Calculated properties

When MgO:Be (rock salt, 8 Be_Mg in 16 f.u.) (lowest-energy config. found, stress = 0, SG P1, pseudocubic a ≤ b ≤ c) is calculated with DFT (PBEsol) (remark: the same calculation in r2SCAN+rVV10 missed its lab check; the rock-salt cell is probably only metastable; the rock-salt cell is far from its ideal form), the soft-mode frequency along the a axis is 201 cm⁻¹, the frequency of the b-polarised soft phonon is 134 cm⁻¹, the soft phonon frequency for polarization along c is 307 cm⁻¹, the soft-mode dielectric strength normalised to the sum over all polar phonons (E ∥ a) is 0.10, the proportion of the ionic dielectric response along b arising from the soft phonon is 0.15 and the relative contribution of the soft mode to the lattice dielectric constant along c is 0.12.
When the reaction Ta(N(CH3)2)5* → Ta(N(CH3)2)4* + N(CH3)2* on Si-terminated TaSi2(10-12) is calculated with harmonic transition-state theory on rev-vdW-DF2 (remark: this method missed its lab check on barriers), the log10 of the forward rate constant in s⁻¹ at 200 °C is 4.6, the log10 of the forward rate constant in s⁻¹ at 300 °C is 5.5, the log10 of the forward rate constant in s⁻¹ at 400 °C is 6.2, the base-10 logarithm of the per-site reverse rate constant in s⁻¹ at 300 °C and unit coverages is -7.8 and the log10 of the fraction of gas-phase collisions with the surface that lead to reaction at 300 °C is -4.7.
When the gas-phase reaction SnCl2(NMe2)2 → SnCl(NMe2)2 + Cl is calculated with ωB97M(2)//PBE0-D3(BJ), the bond strength as the dissociation enthalpy at T = 298 K is 364.0 kJ/mol.
We ran HSE06 on r2SCAN geometries on an In atom (bonded to 6 O; to 5 O without the defect; 2.68 Å from the defect) at interstitial H (charge -1; as a hydroxyl; nearest metals Zn at 2.5 Å, Zn at 2.6 Å, In at 2.7 Å, Ga at 3.0 Å and Zn at 3.0 Å) in amorphous In-Ga-Zn-O (In:Ga:Zn = 1:3:6) (remark: such values missed their lab check, which had only other elements; a learned potential made the glass; it may ionize in a larger cell; metals trap two of the electrons, and in HSE06 such forms are almost never as stable as charge +1; includes a lasting rearrangement of the glass) and found that its ¹¹⁵In NMR quadrupolar coupling parameter C_Q is -207 MHz.
When Zn-Ta co-doped wurtzite GaN with 33.3% Zn and 16.7% Ta on the cation sites (σ = 0, monodomain, single SQS configuration, Ga<sub>24</sub>Zn<sub>16</sub>Ta<sub>8</sub>N<sub>48</sub>) is calculated with r2SCAN+rVV10, the frozen-ion piezoelectric stress coefficient e33 is -0.90 C/m², the e33, ionic part is 2.31 C/m² and the clamped-ion elastic stiffness constant c33 is 412 GPa.
When a short-circuited IrAl(110)/Hf<sub>0.5</sub>Zr<sub>0.5</sub>O<sub>2</sub>(001)/IrAl(110) capacitor with a ferroelectric Pca2_1 film (8 cation planes thick, ordered alloy, CsCl-type IrAl strained to fit the film, abrupt single-domain model, polarization counted from cubic fluorite, polarized from bottom to top, with one O vacancy in the outermost layer at the top interface, one per 79 Å², neutral cell, planes counted from the interface that the polarization points away from) is calculated with r2SCAN+rVV10 (remark: not checked against measurements), the band shift due to the defect at cation plane 7, relative to E<sub>F</sub> is -0.19 eV and the band shift due to the defect at cation plane 8, relative to E<sub>F</sub> is -0.12 eV.
When the gas-phase reaction WF6 + Si(NH2)4 → W(NH2)F5 + SiF(NH2)3 (second reactant: a molecular model of an amino group; surface modeled: silicon nitride) is calculated with ωB97M-V//ωB97X-D3(BJ) (remark: not checked against measurements; part of the path wasn't followed, so the barrier may be higher), the enthalpy of the singlet transition state relative to the separated reactants at 298 K is 30.2 kJ/mol.
We ran ωB97M-V/C-PCM//B3LYP-D4 on the hydrolytic ring opening of the silicon nitride model cluster Si(OH)<sub>2</sub>NH(SiH<sub>2</sub>NH) at the Si–N bond of Si(OH)<sub>2</sub>-NH with H<sub>3</sub>PO<sub>4</sub> assistance in aqueous solution (with 3 extra explicit water molecules and 1 M etchant, via an associative route) (remark: this method missed its lab check) and found that its ΔG of the reactant complex vs. separated reactants (25 °C) is 3.5 kJ/mol, its G(TS1) − G(separated reactants) for Si–O formation at 25 °C is 17.6 kJ/mol, its relative free energy ΔG of the adduct IM1 at 25 °C (separated reactants taken as zero) is -20.7 kJ/mol, its ΔG(IM2) relative to isolated reactants (adduct, T = 25 °C) is -6.2 kJ/mol, its Gibbs free energy ΔG at 25 °C of the second transition state, involving cleavage of the Si–N bond and 2 hydrogen transfers, referenced to infinitely separated reactants is -4.9 kJ/mol and its ΔG of the product complex vs. separated reactants (25 °C) is -99.5 kJ/mol.
When orthorhombic V<sub>2</sub>Al<sub>5</sub>Ge<sub>5</sub> (#63) (r2SCAN-relaxed structure, a < c < b) is calculated with PBEsol + Boltzmann transport with a constant mean free path (remark: the same calculation in r2SCAN missed its lab check; the mean Hall coefficient's sign depends on the scattering that is assumed), the initial slope dρ_H/dB of the ordinary Hall resistivity for B ∥ a at 295 K (negative if electron-like) is 0.808 ×10⁻¹⁰ m³/C, the low-field ordinary Hall constant at 295 K for a field applied along the b direction (positive if hole-like) is -4.88 ×10⁻¹⁰ m³/C, the ordinary part of the weak-field Hall coefficient at 295 K for H//c (R<sub>H</sub> < 0 if electron-like) is 3.10 ×10⁻¹⁰ m³/C and the 295 K ordinary Hall coeff. (low field, avg. over directions, − for electrons, + for holes) is -0.324 ×10⁻¹⁰ m³/C.
We ran CCSD(T)//ωB97X-D3(BJ) on gaseous CF3CH2CF3 (name: 1,1,1,3,3,3-hexafluoropropane) (remark: not checked against measurements; the ion is at best metastable) and found that its adiabatic electron affinity (rearranged anion) is -0.58 eV and its vertical detachment energy of the rearranged anion is 3.18 eV.
We ran ωB97M-V without VV10//ωB97X-D3(BJ) on gaseous Co(PF3)3 (name: tris(trifluorophosphine)cobalt) (remark: not checked against measurements) and found that its mean static electronic polarizability ⟨α⟩ is 15.4 Å3.
When the aqueous reaction H3PO4 + Hf(OH)3(OAl(OH)2(H2O)) → P(O)(OH)2(OHf(OH)3) + Al(OH)3(H2O) (1 M undissociated species in pure water, implicit solvent only) is calculated with ωB97M-V/SMD//B3LYP-D4 (remark: checked against only a few measurements), the reaction free energy at 25 °C is -13.1 kJ/mol and the electronic energy difference ΔE<sub>el</sub> (products minus reactants) is -6.7 kJ/mol.
When W substituting for Si at the (110) twin boundary in MnP-type NiSi (2.94 solute atoms per nm²) is calculated with r2SCAN + Landauer transport (remark: this method missed its lab check on pure metals' clean boundaries; may not be converged), the excess specific resistance relative to the clean boundary is 0.79 fΩ m², the RA is 1.96 fΩ m², the ⟨R⟩, average electron reflection probability is 54.2 % and the Landauer conductance divided by cross-sectional area is 0.2772 ×10¹⁵ S/m².
We ran scalar-relativistic MP2 on a free pair of neutral chromium and gallium atoms (zero of energy at infinitely separated atoms, lowest electronic state obtained) (remark: not checked against measurements) and found that its interaction energy ΔE<sub>int</sub> at 0.6 Å is 651.2 eV, its interaction energy ΔE<sub>int</sub> at 0.7 Å is 381.1 eV, its interaction energy ΔE<sub>int</sub> at 0.8 Å is 236.5 eV, its interaction energy ΔE<sub>int</sub> at 0.9 Å is 149.8 eV, its interaction energy ΔE<sub>int</sub> at 1 Å is 93.84 eV and its interaction energy ΔE<sub>int</sub> at 1.1 Å is 59.25 eV.
When an O atom (bonded to 1 In, 1 Ga and 2 Zn; 3.07 Å from the defect) at interstitial H (charge -1; as a hydroxyl; nearest metals Ga at 2.5 Å, In at 2.7 Å, Ga at 2.8 Å, In at 3.0 Å and Zn at 3.1 Å) in amorphous In-Ga-Zn-O (In:Ga:Zn = 1:1:2) is calculated with DFT (r2SCAN) (remark: not checked against measurements; a learned potential made the glass; the structure isn't a minimum in HSE06; metals trap two of the electrons, and in HSE06 such forms are almost never as stable as charge +1; includes a lasting rearrangement of the glass; without the cell's charged background, about 0.2 eV higher per unit of positive charge; with the core hole its sign may differ), the initial-state oxygen 1s core-electron binding energy minus its mean value in the film without defects is -0.03 eV and the initial-state contribution to the O 1s binding energy shift, referenced to the same atom with no defect present is 0.04 eV.
When ZrO<sub>2</sub> (Pca2₁) doped with Ti at 9.38% of the cation sublattice (zero external stress, single Zr<sub>29</sub>Ti<sub>3</sub>O<sub>64</sub> SQS cell, lowest-lying free (unconstrained) switching path found, 32-f.u. cell) is calculated with r2SCAN+rVV10 (remark: not checked against measurements), the polarization reversal barrier is 18.5 meV per formula unit.
When the gas-phase dissociative electron attachment e⁻ + Ge(dmamp)2 → Ge(dmamp) + dmamp⁻ (dmamp: 1-dimethylamino-2-methyl-2-propoxo) is calculated with PBE0-D3(BJ)//ωB97X-D3(BJ) (remark: not checked against measurements), the thermodynamic threshold (T = 0 K) is 2.11 eV.
We ran RPBE//r2SCAN+rVV10 on an inhibitor layer of benzoic acid (bound by PhCOOH → C7H5O2* + ½ H2) on W(110) (clean surface) (surface cell area 1.48 nm²) (remark: r2SCAN+rVV10 missed its lab check on layers' densities and losses) and found that its saturation uptake per unit area, until sites run out or further molecules gain over 2.0 eV less than the first is 2.0 molecules per nm².
We ran PBEsol + Landauer transport on carbon at a Σ5 coincidence-site-lattice symmetric tilt boundary in fcc Ir, (310) plane and [001] tilt axis (at interstitial sites, 1.07 atoms nm⁻² of solute) (remark: the same calculation in r2SCAN missed its lab check on pure metals' clean boundaries; may not be converged) and found that its excess specific resistance relative to the clean boundary is -0.014 fΩ m², its RA is 0.770 fΩ m², its ⟨R⟩, average electron reflection probability is 61.3 % and its Landauer conductance divided by cross-sectional area is 0.7959 ×10¹⁵ S/m².
When HCl adsorbed on silicon (100)-(2×1) with one NH<sub>2</sub> and one H on every dimer, the NH<sub>2</sub> groups lined up on the same side of the row (molecularly adsorbed at 0.85 per nm²) is calculated with r2SCAN+rVV10 (remark: at best metastable, as a reacted form is lower in r2SCAN+rVV10), the net charge of the adsorbed species by Bader partitioning is -0.03 e and the change in vacuum level on adsorption is 0.22 eV.
We ran DFT (r2SCAN) on F on O's site next to Ti on Hf's site in monoclinic HfO2 (P21/c) (in its lowest form at each charge) (remark: not checked against measurements) and found that its Ω<sub>rel</sub> for q = +1 with E<sub>F</sub> at the valence-band maximum is -5.3 Å3, its defect relaxation volume in charge state +1 at E<sub>F</sub> = E<sub>CBM</sub> is -4.4 Å3, its dE_f/dε_∥ ((001) biaxial strain, tension positive, charge state +1, E<sub>F</sub> = E<sub>VBM</sub>) is 108 meV/% and its dE^f/dε under [100] uniaxial tension, charge state +1, E<sub>F</sub> = E<sub>V</sub> is 53 meV/%.
We ran CCSD(T)//ωB97X-D3(BJ) on the gas-phase dissociative ionization e⁻ + PH2(NHtBu) → PH2⁺ + NHtBu + 2 e⁻ (remark: not checked against measurements) and found that its thermodynamic threshold (T = 0 K) is 12.83 eV.
We ran HISS on near-interfacial V_O defect containing 2 added H atoms, a-HfO<sub>2</sub> on a-InGaZn<sub>4</sub>O<sub>7</sub> (1.8 Å into the a-InGaZn<sub>4</sub>O<sub>7</sub> from interface 1) (remark: one site in one model; a lower structure may be missing; its depth differs with its charge; not checked against measurements) and found that its passivation energy gain relative to 2 free H atoms (positive = bound), for charge +2 both with and without the added atoms is 4.82 eV.
We ran ωB97M(2)//PBE0-D3(BJ) on the gas-phase reaction TiCl3Br → TiCl2Br + Cl and found that its bond strength as the dissociation enthalpy at T = 298 K is 379.6 kJ/mol.